Computed values

ZnIr2Cr [P4/mmm, No. 123], (110) surface, 5.8 Å thick layer / PBEsol (remark: doubtful) / magnetization M: 0.21 μ_B/atom
Ag2BeSiSe4 [I-4, No. 82] / PET-OMat-S (machine-learned potential) / GH: 19.93 GPa / VRH Young's modulus: 53.44 GPa / C11: 80.69 GPa / C12: 48.41 GPa / C13: 45.83 GPa / C33: 66.00 GPa
VMo2WSe8 [Pmm2, No. 25], neutral interstitial H (H_i), 24-atom supercell / r2SCAN+rVV10 / largest atomic shift in the host crystal: 0.043 Å
ZnMgCd2Y4As4O4 [I-42m, No. 121] / r2SCAN+D3(BJ)-ATM / relative permittivity εr (electronic contribution, averaged over directions): 8.765 / polarization-averaged long-wavelength refractive index: 2.961
Fe2CrMgB4 [Pmmm, No. 47], C incorporated on the B sublattice (C_B) (3-fold site), site fraction 1/16 / r²SCAN (remark: doubtful: the cells may be in different spin or electronic states, so their differences needn't come from the stated change) / substitutional energy: 1.72 eV
Nb3Te4 [P63/m, No. 176] / r²SCAN / density of states within about 0.4 eV of the Fermi energy: 0.413 states/eV per atom
CdMgSe2 [P-4m2, No. 115] / PBEsol / theoretical energy gap: 1.42 eV
Ni2PdFe2Mn, (110)-oriented film, roughly 7 Å in thickness, outermost Mn sites occupied by Re / PBEsol / E_vac − EF: 4.82 eV
Ga4PAs3 [P3m1, No. 156], neutral vacancy on the As sublattice (V_As) (site 1 of 6), 48-atom supercell / r2SCAN+D3(BJ)-ATM (remark: doubtful: the moment doesn't fit the electron count, so bands are partly filled on this k-mesh) / cell spin magnetic moment: 0.875 μB / largest local spin magnetic moment μ_spin: 0.107 μB
W2Ta12TiZr [Fm-3, No. 202] / EAM (force field) / polycrystalline transverse sound velocity: 1.911 km s⁻¹ / θD from the mean sound velocity: 241.3 K
Ge2Te3 [P-31m, No. 162], ultrathin sheet, 4-layer slab / rVV10 / E_vac − EF: 5.21 eV
Ti5Sb [Cmmm, No. 65], (010) surface, 13.0 Å thick layer / PET-OMat-S (machine-learned potential) / E_surf: 1.79 J/m²
Li2Cs3Br5 [Cm, No. 8], S incorporated on the Br sublattice (S_Br) (3-fold site), site fraction 1/15 / r2SCAN+D4 / cell spin magnetic moment: 1 μB / largest local spin magnetic moment μ_spin: 0.616 μB
Al3TiN4 [I4/mmm, No. 139], (100) surface, 4.1 Å thick layer / HSE06 / density of states within about 0.2 eV of the Fermi energy: 0.218 states/eV per atom
Pt2Ni5 [C2/m], (001) surface, 17.0 Å film / r²SCAN / E_surf: 2.43 J/m²
Rh2Si [Pnma], Al substituting for Si, 1 in 8 / r²SCAN / substitutional energy: 0.15 eV
AlIn3N2P2 [Amm2, No. 38], neutral vacancy on the N sublattice (V_N) (next to 4 In), 32-atom supercell / r²SCAN / average outward displacement of the defect's nearest neighbors: -0.071 Å / largest atomic shift in the host crystal: 0.173 Å
Zr3VIn2C2 [P3m1], (11-20) surface, 8.1 Å film / PBEsol / E_vac − EF: 3.32 eV
Mg5SrO6 [C2/m, No. 12] / SevenNet-l3i5+D3(BJ) (machine-learned potential) / volume: 10.7 Å³ per atom
CoMn2 [I41/amd, No. 141], (001) surface, 5.2 Å thick layer / HISS (remark: not the ground state) / theoretical energy gap: 0.00 eV
Ga3In4Ba [P4/mmm, No. 123], neutral vacancy on the Ga sublattice (V_Ga) (8-fold site), 32-atom supercell / HSE06 / density of states within about 0.4 eV of the Fermi energy: 0.280 states/eV per atom
lanthanum tantalate [Cmc21, No. 36], Pd incorporated on the Ta sublattice (Pd_Ta), with 25% palladium / PBEsol (remark: doubtful: the cells may be in different spin or electronic states, so their differences needn't come from the stated change) / theoretical width of the largest electronic gap close to EF: 1.273 eV / theoretical occupied-unoccupied gap: 0.000 eV
Ta2TiZr3Ge4 [Amm2, No. 38] / AM05 (remark: doubtful: it includes the strain energy of another functional's geometry) / formation energy referenced to the P4/mbm phases of Ti2TaGe2 and Zr2TaGe2: 16.21 meV atom⁻¹
Au2Zr3Hf [P4mm, No. 99] / r²SCAN / density of states within about 0.2 eV of the Fermi energy: 0.403 states/eV per atom